{"compound": "CoCp2 adsorbed on bare Mo(110)", "system": "coverage 0.89 per nm², intact", "method": "r²SCAN+rVV10", "remark": "this method missed its lab check; partly dissociated, with a bond stretched by over 18%", "adsorption energy (negative if bound) [eV]": -4.41}
{"compound": "RuO4 on unpassivated GaN(10-10)", "system": "associative (non-dissociative) adsorption at 1.01 nm⁻²", "method": "RPBE-D3//r²SCAN+rVV10", "remark": "not checked against measurements; the gap nearly closes, so it's sensitive to the cell and method; at best metastable, as a reacted form is lower in r2SCAN+rVV10", "adsorption energy (negative if bound) [eV]": -1.67}
{"compound": "Si2H6 on Ni/Si-terminated NiSi(111) with 0.6 iPr-dad nm⁻² preadsorbed", "system": "1.54 nm² cell, iPr-dad: 1,4-diisopropyl-1,4-diazabutadiene", "method": "optB88-vdW//rev-vdW-DF2", "remark": "the same calculation in rev-vdW-DF2 missed its lab check on clean surfaces; an adsorbed state may be short-lived", "adsorption energy (negative if bound) [eV]": -0.38}
{"compound": "SiH3(NiPr2) over fluorinated c-Y2O3(111) (bixbyite, 3.1 F_br per nm²)", "system": "associative (non-dissociative) adsorption at 0.52 nm⁻²", "method": "r²SCAN+rVV10", "remark": "not checked against measurements", "adsorption energy (negative if bound) [eV]": -1.37}
{"compound": "H2 adsorbed on Si-terminated NiSi2(111) precovered with 7.8 H per nm²", "system": "1.15 nm² cell", "method": "rev-vdW-DF2", "remark": "this method missed its lab check on clean surfaces", "adsorption energy (negative if bound) [eV]": -0.05, "change in adsorption energy from the clean surface (positive if weaker) [eV]": 0.00}
{"compound": "O3 adsorbed on Rh(111) precovered with 1.9 (Cp) per nm²", "system": "1.57 nm² cell", "method": "RPBE//rev-vdW-DF2", "remark": "the same calculation in rev-vdW-DF2 missed its lab check on clean surfaces; includes a transfer of charge that depends on the cell, and is probably overstated; an adsorbed state may be short-lived; only a state on top of the layer, and a chemisorbed one may have been missed; it may split as it lands", "adsorption energy (negative if bound) [eV]": -0.55}
{"compound": "AlMe2(OiPr) adsorbed on 4H-SiC(0001), with one H on each top Si atom", "system": "associative (non-dissociative) adsorption at 1.02 nm⁻²", "method": "r²SCAN+rVV10", "remark": "not checked against measurements; counts from the monomer, though the vapour can be largely dimers", "adsorption energy (negative if bound) [eV]": -0.48}
{"compound": "SiH2I2 adsorbed on Ge(100)-(2×1) with one OH and one H per dimer, all OH on the same side of the row", "system": "associative (non-dissociative) adsorption at 0.78 nm⁻²", "method": "RPBE-D3//r²SCAN+rVV10", "remark": "not checked against measurements; at best metastable, as a reacted form is lower in r2SCAN+rVV10", "adsorption energy (negative if bound) [eV]": -0.48}
{"compound": "NO on Al/Cu-terminated θ-CuAl2(101)", "method": "r²SCAN+rVV10//rev-vdW-DF2", "remark": "the same calculation in rev-vdW-DF2 missed its lab check", "adsorption energy (negative if bound) [eV]": -3.08, "formation energy (against NH3(g), H2O(g) and H2(g)) [eV]": 1.38}
{"compound": "F2 adsorbate on the (110) face of fluorinated rutile SnO2, 4.7 terminal F/nm² and 4.7 bridging F/nm²", "system": "associative (non-dissociative) adsorption at 0.78 nm⁻²", "method": "r²SCAN+rVV10", "remark": "not checked against measurements; depends on the slab's thickness", "adsorption energy (negative if bound) [eV]": -0.19}
{"compound": "HI adsorbed on the mixed aluminum/rhodium-terminated (110) face of RhAl already covered with 4.9 iodine atoms per square nanometer", "system": "surface cell area 1.01 nm²", "method": "rev-vdW-DF2", "remark": "this method missed its lab check on clean surfaces; an adsorbed state may be short-lived", "adsorption energy (negative if bound) [eV]": -0.30}
{"compound": "atomic Cl adsorbed on Si-terminated CoSi2(111) precovered with 3.4 acac per nm²", "system": "1.49 nm² cell, acac: acetylacetonate", "method": "rev-vdW-DF2", "remark": "this method missed its lab check on clean surfaces; the surface itself rearranges; the layer has a lower arrangement that the search missed", "adsorption energy (negative if bound) [eV]": -4.05}